compound & space group & system & method & remark & result \\
\hline
Ca3Ga3Sn2VO14 & P321 & on the lattice of Ca3Al3Sn2VO14 & DD-r²SCANH & doubtful & extinction coefficient κ (λ = 589 nm) 0.000 \\
A15 Mo3Si & Pm-3n & +3% biaxial strain in the (001) plane & DFT (PBEsol) & doubtful: two programs disagree under PBEsol & extinction coefficient κ (λ = 589 nm) 3.539 \\
trigonal C$_5$Mo$_2$Si$_2$W & #156 & - & r2SCAN meta-GGA & doubtful: two programs disagree under PBEsol & extinction coefficient κ (λ = 589 nm) 2.178 \\
trigonal LuN$_2$Y & #164 & at 16 GPa & HSE06 hybrid DFT & doubtful & extinction coefficient κ (λ = 589 nm) 1.021 \\
orthorhombic As$_3$GaIn$_5$Sb$_3$ & #25 & - & mBEEF & doubtful & extinction coefficient κ (λ = 589 nm) 1.326 \\
KBaHgSb & F-43m & - & TASK & doubtful & extinction coefficient κ (λ = 589 nm) 1.755 \\
orthorhombic AuPt$_5$ & #65 & - & DFT (PBEsol) & doubtful: two programs disagree under PBEsol & extinction coefficient κ (λ = 589 nm) 4.471 \\
tetragonal CdPbSeTe & #129 & at 4 GPa & r2SCAN meta-GGA & doubtful: two programs disagree under PBEsol & extinction coefficient κ (λ = 589 nm) 2.237 \\
AlB2-type hafnium diboride & - & - & r2SCAN meta-GGA & doubtful: two programs disagree under PBEsol & extinction coefficient κ (λ = 589 nm) 3.015; real refractive index (193 nm) 1.995; extinction coefficient κ (λ = 193 nm) 1.815 \\
monoclinic S$_3$Sb$_4$Se$_2$ & #15 & - & r²SCAN+D3(BJ) & doubtful & extinction coefficient κ (λ = 589 nm) 1.170 \\
tetragonal ordered W$_{0.75}$Mo$_{0.25}$O$_3$ & #107 & - & DFT (PBEsol) & doubtful & extinction coefficient κ (λ = 589 nm) 0.516 \\
monoclinic Ag$_2$HgS$_2$Se$_2$Sn & #8 & - & B3PW91 & doubtful & extinction coefficient κ (λ = 589 nm) 0.455 \\
CaNi2As2 & P4/nmm & - & r2SCAN meta-GGA & doubtful & extinction coefficient κ (λ = 589 nm) 2.507 \\
orthorhombic AsGa$_3$InSb$_3$ & #38 & - & HSE06 hybrid DFT & doubtful & extinction coefficient κ (λ = 589 nm) 1.026 \\
cubic CHf$_3$Mg & #221 & - & DFT (PBEsol) & doubtful: two programs disagree under PBEsol & extinction coefficient κ (λ = 589 nm) 1.979; real refractive index (193 nm) 2.211 \\
HfZrPtS3Se3 & Cm & - & rev-vdW-DF2 & doubtful & extinction coefficient κ (λ = 589 nm) 1.985 \\
In4Al2Sb3As3 & P-4m2 & +2.4% biaxial strain in the (001) plane, other dimensions held & TASK & doubtful & extinction coefficient κ (λ = 589 nm) 0.543 \\
orthorhombic CdPb$_3$Se$_4$ & #38 & - & evGW0@PBEsol & doubtful & extinction coefficient κ (λ = 589 nm) 1.326 \\
P4Se2S3 & C2/c & on the lattice of As4Se2S3 & HSEsol & doubtful & extinction coefficient κ (λ = 589 nm) 0.647 \\
orthorhombic Hg$_3$MgSe$_2$Te$_2$ & #35 & - & r2SCAN meta-GGA & doubtful & extinction coefficient κ (λ = 589 nm) 1.118 \\
tetragonal Ga$_3$NbTa$_4$ & #139 & - & DFT (PBEsol) & doubtful: two programs disagree under PBEsol & extinction coefficient κ (λ = 589 nm) 3.503 \\
trigonal Ca$_3$In$_3$O$_{14}$Sn$_2$V & #150 & - & mBJ & doubtful & extinction coefficient κ (λ = 589 nm) 0.000 \\
orthorhombic AlAs$_3$Ga$_4$P$_2$ & #44 & +1.2% biaxial strain in the (010) plane & r2SCAN meta-GGA & doubtful & extinction coefficient κ (λ = 589 nm) 0.183 \\
tetragonal Pt$_8$Ru & #139 & - & DFT (PBEsol) & doubtful & extinction coefficient κ (λ = 589 nm) 5.350; real refractive index (193 nm) 1.197; extinction coefficient κ (λ = 193 nm) 1.396 \\